We ran MACE-MPA-0 (machine-learned potential) on neutral H in an interstitial position in orthorhombic Ru₁₁Rh intermetallic (Amm2) (Ru-rich environment, 36 atoms per supercell) and found that its formation energy is 0.28 eV.
We ran DFT-PBE on a neutral O interstitial in Na6SbBi (P-6m2) (24-atom cell, from the pure elements) (remark: doubtful: it includes the strain energy of another functional's geometry) and found that its formation energy is -1.91 eV.
When the neutral C self-interstitial in trigonal titanium niobium aluminum carbide TiNbAlC (P3̄m1) (relative to the pure elements, supercell of 32 atoms) is calculated with SevenNet-0 (machine-learned potential), the formation energy is 1.04 eV.
When a neutral H interstitial in CuPt-ordered InAlP2 (R3m) (28-atom cell, from the pure elements) is calculated with r²SCAN+D3(BJ) (remark: doubtful: it includes the strain energy of another functional's geometry), the formation energy is 2.03 eV.
We ran DFT-PBE on a neutral Ge vacancy in orthorhombic GeSi₂N₄ (Imma) (relative to the pure elements, supercell of 56 atoms) and found that its formation energy is 6.39 eV.
When the neutral Sn self-interstitial in rhombohedral Sn₂SO₃ (R3̄m) (relative to the pure elements, supercell of 24 atoms) is calculated with SCAN (remark: doubtful: it includes the strain energy of another functional's geometry), the formation energy is 1.60 eV.
We ran DFT-PBE on a neutral Se vacancy (next to 3 Mo) in hexagonal tungsten molybdenum selenide WMoSe₄ (P6̄m2) (relative to the pure elements, supercell of 24 atoms) (remark: doubtful: it includes the strain energy of another functional's geometry) and found that its formation energy is 2.53 eV.
When neutral Cu on the Y site in cubic YCu intermetallic (Pm3̄m) (Y-rich environment, 32 atoms per supercell) is calculated with PET-MAD-S 1.6 (machine-learned potential), the formation energy is 1.94 eV.
When a neutral Sn vacancy (site 4 of 5) in monoclinic cadmium tin sulfide CdSn₅S₆ (Pm) (relative to the pure elements, supercell of 24 atoms) is calculated with DFT (r2SCAN) (remark: doubtful: it includes the strain energy of another functional's geometry), the formation energy is 1.23 eV.
We ran DFT-PBE on a neutral Cu-on-Al antisite in chalcopyrite CuAlS2 (I-42d) (32-atom cell, from the pure elements) (remark: doubtful: it includes the strain energy of another functional's geometry) and found that its formation energy is 2.31 eV.
We ran DFT-PBEsol on a neutral O vacancy in tetragonal germanium(IV) oxide (O-rich environment, 24 atoms per supercell) (remark: doubtful: it includes the strain energy of another functional's geometry) and found that its formation energy is 4.73 eV.
When a neutral Mg-on-Zn antisite (site 2 of 3) in MgCd2Zn3O6 (P3m1) (36-atom cell, from the pure elements) is calculated with PBEsol+D3(BJ) (remark: doubtful: it includes the strain energy of another functional's geometry), the formation energy is -2.70 eV.
When a neutral Al vacancy in rhombohedral gallium aluminum phosphide GaAlP₂ (R3m) (relative to the pure elements, supercell of 28 atoms) is calculated with DFT-PBE, the formation energy is 2.95 eV.
When neutral Ca on the Ni site in tetragonal calcium nickel phosphide CaNi₂P₂ (I4/mmm) (relative to the pure elements, supercell of 25 atoms) is calculated with MACE-MPA-0 (machine-learned potential), the formation energy is 2.17 eV.
We ran MACE-MPA-0 (machine-learned potential) on a neutral Zr vacancy in A15 HgZr₃ (Hg-rich environment, 32 atoms per supercell) and found that its formation energy is 1.75 eV.
When a neutral Sb vacancy (site 3 of 5) in Ga3Al2Sb5 (Cm) (30-atom cell, from the pure elements) is calculated with LAK (remark: doubtful: it includes the strain energy of another functional's geometry), the formation energy is 3.33 eV.
We ran PET-OMat-S (machine-learned potential) on a neutral Ta vacancy (3-fold site) in hexagonal tantalum(III) nitride (TaN) (P6̄2m) (Ta-rich environment, 36 atoms per supercell) and found that its formation energy is 3.22 eV.
We ran PET-OMAD-S (machine-learned potential) on the neutral Se self-interstitial in trigonal Sn₃S₂Se (P3̄m1) (relative to the pure elements, supercell of 24 atoms) and found that its formation energy is 2.61 eV.
When the neutral Si self-interstitial in tetragonal barium scandium silicide BaSc₄Si₃ (P4/mmm) (relative to the pure elements, supercell of 32 atoms) is calculated with DFT-PBE, the formation energy is -1.25 eV.
We ran rev-vdW-DF2 on a neutral W vacancy (site 2 of 3) in orthorhombic tungsten molybdenum telluride W₃MoTe₈ (Pmm2) (relative to the pure elements, supercell of 24 atoms) and found that its formation energy is 2.37 eV.
When the neutral Au self-interstitial in hexagonal SrAu₂ intermetallic (P6/mmm) (Sr-rich environment, 36 atoms per supercell) is calculated with DFT-PBE, the formation energy is 1.70 eV.
When a neutral Ge vacancy (site 2 of 2) in α-trigermanium tetranitride (N-rich environment, 28 atoms per supercell) is calculated with DFT (r2SCAN) (remark: doubtful), the formation energy is 8.74 eV.
When a neutral As vacancy (site 4 of 5) in monoclinic indium gallium arsenide In₄GaAs₅ (Cm) (relative to the pure elements, supercell of 30 atoms) is calculated with DFT-PBEsol, the formation energy is 2.27 eV.
When neutral O in an interstitial position in trigonal potassium platinum carbide K₂PtC₂ (P3̄m1) (relative to the pure elements, supercell of 30 atoms) is calculated with DFT-PBEsol, the formation energy is -0.76 eV.
We ran DFT-PBEsol on a neutral Mg vacancy in MgZn3O4 (P3m1) (under -2% of biaxial strain in the (0001) plane, 32-atom cell, from the pure elements) and found that its formation energy is 8.14 eV.
When a neutral Se vacancy in rhombohedral Y₂TeSe (R3̄m) (relative to the pure elements, supercell of 28 atoms) is calculated with MACE-MPA-0 (machine-learned potential), the formation energy is 3.84 eV.
We ran MACE-MPA-0+D3(BJ) (machine-learned potential) on a neutral S vacancy (site 1 of 4) in Sn4S5Se3 (Cm) (24-atom cell, from the pure elements) and found that its formation energy is 1.83 eV.
When neutral H in an interstitial position in orthorhombic ditantalum pentoxide (Ta₂O₅) (Cmmm) (O-rich environment, 28 atoms per supercell) is calculated with SevenNet-0 (machine-learned potential), the formation energy is 0.12 eV.
When the neutral Mg self-interstitial in monoclinic calcium magnesium carbide CaMgC₄ (Cm) (relative to the pure elements, supercell of 24 atoms) is calculated with DFT (r2SCAN) (remark: doubtful: it includes the strain energy of another functional's geometry), the formation energy is 1.63 eV.
We ran MACE-MPA-0 (machine-learned potential) on neutral In on the Al site (site 1 of 3) in trigonal indium gallium aluminum nitride InGa₂Al₃N₆ (P3m1) (relative to the pure elements, supercell of 36 atoms) and found that its formation energy is 3.07 eV.
When a neutral B-on-Ga antisite in GaBN2 (P3m1) (36-atom cell, from the pure elements) is calculated with PET-OMat-S (machine-learned potential), the formation energy is -1.73 eV.
When a neutral Nb vacancy in NbMoRu6 (P4/mmm) (under +2% of biaxial strain in the (001) plane, 32-atom cell, from the pure elements) is calculated with LAK (remark: doubtful: it includes the strain energy of another functional's geometry), the formation energy is 3.78 eV.